Calculations on SnY2SiO7 in Cm (on the lattice of Y2GeSiO7) with HSEsol yield a computed smallest valence-to-conduction band gap at the same k-point of 5.444 eV.
Calculations on PtZr3S8 in R-3m with HSE yield a computed smallest valence-to-conduction band gap at the same k-point of 1.458 eV.
Calculations on TiCo2 in Fd-3m (on the lattice of ZrCo2) with GGA-PBEsol (remark: without LO-TO splitting) yield an ω_max(Γ) of 308 cm⁻¹.
With PET-OMAD-S (machine-learned potential), we obtain for W2Nb in I4/mmm a bulk elastic modulus of 242 GPa.
With DFT-LDA, we obtain for Pd2BaGe2 in I4/mmm (at 8 GPa) an atomic volume of 18.8 Å^3/atom.
Calculations on AlBa3PO7 in P63mc with GGA-PBEsol yield a hole effective mass (harmonic mean over directions) of 1.351 m_e.
With DFT-LDA, we obtain for AgF2 in P42/mnm an average DOS within approximately ±0.2 eV of the Fermi level of 0.623 states/eV per atom.
Calculations on In2Cu2S3Se in C2 (+0.5% uniaxial strain along [010]) with GGA-PBEsol yield a strain energy per atom of 0.073 meV/atom and a uniaxial stress (tension positive) of 0.212 GPa.
With HSE06@PBE, we obtain for ReO3-type WO3 (+0.8% biaxial strain in the (001) plane) a computed smallest valence-to-conduction band gap at the same k-point of 3.160 eV. Measurements on unstrained WO3 (P21/c) find a smallest direct gap of 3.5 eV (direct optical gap, photoelectrochemical).
Calculations on Zn2SeTe in P3m1 with Stillinger-Weber (force field) (remark: without LO-TO splitting) yield an ω_max(Γ) of 314 cm⁻¹.
With GGA-PBEsol, we obtain for AlGa4InP6 in P3m1 an atomic volume of 21.0 Å^3/atom.
With GGA-PBE, we obtain for Nb4HfN5 in Immm an average DOS within approximately ±0.2 eV of the Fermi level of 0.349 states/eV per atom.
With r²SCAN, we obtain for GaAl2LuO6 in R3 an atomic volume of 9.9 Å^3/atom.
Calculations on ZnCd2Cl6 in P-3m1 with DFT-LDA yield a formation enthalpy of -1.26 eV per atom.
With HSE06@PBE, we obtain for CdSbS2Br in C2/m a computed bandgap of 2.27 eV.
Calculations on La3TlC in Pm-3m with GGA-PBEsol yield an average DOS within approximately ±0.2 eV of the Fermi level of 0.731 states/eV per atom, a modulus of rigidity (Hill average) of 36.54 GPa, an isotropic Young's modulus in the Voigt–Reuss–Hill (VRH) scheme of 91.24 GPa, a C11 of 113.9 GPa, a C12 of 33.80 GPa and a C44 of 34.35 GPa.